Computed values

[BEEF-vdW] MgCdRh8Zn4Ge2 (space group I4/mmm) (remark: doubtful: it includes the strain energy of another functional's geometry): enthalpy of formation = -0.45 eV/atom
[DFT-PBEsol] Na2TlPO4 (space group I-42m): enthalpy of formation = -1.97 eV/atom
[vdW-DF] Ge2PtRuZr2 (space group Pmc21) (remark: doubtful: it includes the strain energy of another functional's geometry): enthalpy of formation = -0.71 eV/atom
[DFT-r2SCAN] BaLa2Ru6Sb6 (space group Fmmm): enthalpy of formation = -0.56 eV/atom
[r2SCAN+rVV10+SOC] Pt2Se4Te2Zr (space group Cm) (remark: doubtful: it includes the strain energy of another functional's geometry): enthalpy of formation = -0.70 eV/atom
[DFT-r2SCAN] Ag2Ba3Zn4 (space group C2/m): enthalpy of formation = -0.24 eV/atom
[DFT-HSE06] MoW (space group Amm2) (remark: doubtful: it includes the strain energy of another functional's geometry): enthalpy of formation = 0.00 eV/atom
[r2SCAN+D3(BJ)+SOC] In4N8Sc3Y (space group R3m): enthalpy of formation = -1.08 eV/atom
[BEEF-vdW] IrPt4Rh5 (space group P4/mmm): enthalpy of formation = -0.01 eV/atom
[GAM] Ag2CaLi2P2 (space group R-3m) (remark: doubtful: it includes the strain energy of another functional's geometry): enthalpy of formation = -0.24 eV/atom
[vdW-DF] CrCs3F6 (space group Fm-3m) (remark: doubtful: it includes the strain energy of another functional's geometry): enthalpy of formation = -3.16 eV/atom
[DFT-HSE06] Mg2Pd4Sn3 (space group C2/m) (remark: doubtful: it includes the strain energy of another functional's geometry): enthalpy of formation = -0.75 eV/atom
[DFT-PBEsol] AsSSc2 (space group R-3m): enthalpy of formation = -1.74 eV/atom
[mBEEF] CaPb2SnTe4 (space group P2/m): enthalpy of formation = -0.71 eV/atom
[DFT-r2SCAN] ZrPt4Pd (space group Cmcm): enthalpy of formation = -0.76 eV/atom
[r2SCAN+D3(BJ)] S7SeSn3Zr (space group Pm), isolated sheet, 1 layer: enthalpy of formation = -0.78 eV/atom
[PET-OMat-S (machine-learned potential)] Hf2In2TiZr3 (space group Fmmm): enthalpy of formation = -0.17 eV/atom
[PET-OMAD-S (machine-learned potential)] Pb8Sc5Zr3 (space group Cm): enthalpy of formation = -0.30 eV/atom
[PET-OMAD-S (machine-learned potential)] GeSe4Zn2 (space group I-42d): enthalpy of formation = -0.38 eV/atom
[MACE-MPA-0 (machine-learned potential)] Pb5Ge3O11 (space group P3): enthalpy of formation = -1.60 eV/atom
[r2SCAN+rVV10] CSn2Y4 (space group I4/mmm): enthalpy of formation = -0.89 eV/atom
[DFT-HSE06] Ag2GeTe3 (space group Cmc21): enthalpy of formation = -0.16 eV/atom
[PET-MAD-S 1.6 (machine-learned potential)] Cu3Si2Sr (space group P63/mmc): enthalpy of formation = -0.25 eV/atom
[DFT-PBEsol] Ag2CoCu (space group Pmm2): enthalpy of formation = 0.34 eV/atom
[AM05] rock-salt ZrN (space group Fm-3m): enthalpy of formation = -2.07 eV/atom [measured: formation enthalpy -88 kcal/mol (rock-salt, 298 K)]
[DFT-HSE06] NbRhAl2 (space group P4/mmm) (remark: doubtful: it includes the strain energy of another functional's geometry): enthalpy of formation = -0.87 eV/atom
[PET-OMat-S (machine-learned potential)] In5NiPd4 (space group P4/mmm): enthalpy of formation = -0.41 eV/atom
[PET-OMat-S (machine-learned potential)] As8CrReRh6 (space group Cm): enthalpy of formation = -0.35 eV/atom
[DFT-r2SCAN] CaPbS3Sn2Te (space group C2/m): enthalpy of formation = -0.81 eV/atom
[DFT-HSE06] CGa6Hf10 (space group P-31m) (remark: doubtful: it includes the strain energy of another functional's geometry): enthalpy of formation = -0.61 eV/atom
[DFT-PBEsol] Ti2OsRu3Si2 (space group Pn-3m): enthalpy of formation = -0.85 eV/atom
[DFT-HSE06] AlGa5Y (space group P4/mmm): enthalpy of formation = -0.26 eV/atom